1. β-Si3N4(0001) (F: 6.0 nm⁻², NH: 6.0 nm⁻²), etch step (*N)2SiF2 + CH3F(g) → (*N)SiF3 + *N(CH3) (CH3F breaking the Si-N back bond; once the site has reacted with 1 HF; the site also has a dative bond to *NH2), computational cell spanning 1.50 nm² in the surface plane: r2SCAN+rVV10 (remark: one edge is a state of the slab's back) theoretical pre-reaction bandgap of the thin slab with surface states 4.61 eV, theoretical band gap of the thin slab at the transition state, including surface states 1.60 eV, theoretical HOMO–LUMO gap of the thin slab with the reaction products adsorbed, including surface states 4.59 eV